Computed values

Task: estimate the r2SCAN+D3(BJ) result for triclinic gold gallium telluride AuGaTe2 in P1 (+1% equibiaxial strain in (001), other strain components zero) (remark: without LO-TO splitting).
Answer: top optical phonon 239 cm-1